First-principles data

We ran PET-OMat-S (machine-learned potential) on the (110) surface of HfZr₂TiN₄ (#99) (9.0 Å thick film) and found that its surface energy per unit area is 1.09 J/m2.
When Ta substituting for Mg in NiAs-type MgTe (P63/mmc) (1 in 36) is calculated with hybrid DFT (HSE06), the substitution energy is 2.80 eV.
We ran optB86b-vdW+SOC on a two-dimensional (2D) nanosheet of Ag₂MoBr₆ (#148) (2 monolayers) and found that its net spin moment is 0.22 μB per atom.
We ran vdW-DF2 on Cd incorporated on the Ga sublattice (Cd_Ga) in Ba₂InGaO₅ (#46) (1 of 4 replaced) (remark: doubtful: it includes the strain energy of another functional's geometry) and found that its substitution energy is 3.44 eV.